Calculated properties

Formula  Space group  System  Functional  Remark  Result
low quartz (SiO₂)  -  complex formed by interstitial hydrogen and a gallium-for-silicon substitution (Hᵢ–Ga(Si)), spin magnetic moments of 0 and 1 μB in charge states 0 and -1, respectively  HSE06  it has rearranged away from the named sites; one charge is never the lowest (negative U); one vibration describes it poorly; from an extrapolated curve; such values missed their lab check  HR factor, q = -1, starting at the q = 0 geometry 81
monoclinic HfO2  P21/c  C on O's site next to interstitial H, on the O site with 3 Hf neighbours at a mean 2.08 Å, net spin 0 μB at charge +3 and 1 μB at charge +2, in a metastable form at charge +3  r2SCAN  it has rearranged away from the named sites; one charge is never the lowest (negative U); one vibration describes it poorly; such values missed their lab check  HR factor, q = +3, starting at the q = +2 geometry 29; effective vibrational energy ħΩ of the charge +3 state along the +3/+2 configuration coordinate 58 meV; effective vibrational energy ħΩ of the charge +2 state along the +3/+2 configuration coordinate 38 meV
beta-Si₃N₄  -  complex formed by interstitial hydrogen and a carbon-for-silicon substitution (Hᵢ–C(Si)), spin magnetic moments of 0 and 1 μB in charge states +1 and 0, respectively  HSE06  one charge is never the lowest (negative U); one vibration describes it poorly; such values missed their lab check  HR factor, q = +1, starting at the q = 0 geometry 9.5; effective vibrational energy ħΩ of the charge +1 state along the +1/0 configuration coordinate 125 meV; HR factor, q = 0, starting at the q = +1 geometry 7.7; effective vibrational energy ħΩ of the charge 0 state along the +1/0 configuration coordinate 128 meV; emission FWHM at 0 K for electron capture in charge state +1 0.49 eV; free-to-bound emission linewidth at 0 K (hole capture in charge state 0) 0.59 eV